First-principles data

formula, symmetry, system, method, result
eta-AuSn4, Ccce, "platinum on the gold site, 25% Pt", PBEsol, unit-cell parameter a 6.551 angstrom; cell length b 11.58 angstrom; c 6.464 angstrom; mean distance between the dopant and its 8 nearest neighbours 2.796 angstrom; lattice volume change on a per-atom basis -1.252 %
Hf1 Si8 Ti3, C2, "aluminum on the silicon site (next to 2 Hf, 6 Si and 4 Ti), 1 in 24", PBEsol, unit-cell parameter a 3.562 angstrom; cell length b 13.59 angstrom; c 7.184 angstrom; mean distance between the dopant and its 12 nearest neighbours 2.771 angstrom; lattice volume change on a per-atom basis 0.329 %